First-principles data

rhombohedral-stacked WSe₂ bilayer in the AbA BcB configuration, εxx = εyy = -4%, atomic planes listed from the bottom, A/B/C for anions and a/b/c for cations | rev-vdW-DF2 with spin-orbit coupling (remark: not checked against measurements) | K-point splitting of the top two valence bands 45 meV | site-averaged interlayer electrostatic potential difference φ_upper − φ_lower -33.8 mV
a parallel bilayer of MoSe2 in AbA BcB stacking, at -4% biaxial strain, sites lettered from the bottom, anions in capitals | HSE06 on r2SCAN+rVV10 geometries (remark: not checked against measurements) | K-point splitting of the top two valence bands 37 meV | site-averaged interlayer electrostatic potential difference φ_upper − φ_lower -31.3 mV